Crystal & System & Method & Remark & Shortest bond length between an W atom of the adsorbate and an F atom of the surface [Å] & Shortest bond length between an F atom of the adsorbate and an Al atom of the surface [Å] & Largest change in d(W–F) from the free to the adsorbed molecule [Å] \\
\hline
WF₆ adsorption on AlN(0001) with F coverage of three quarters relative to the top Al atoms & associative (non-dissociative) adsorption at 1.00 nm⁻² & r2SCAN+rVV10 & the slab has an unscreened polarization field; a bond of the surface opens & 2.07 & 1.81 & 0.242 \\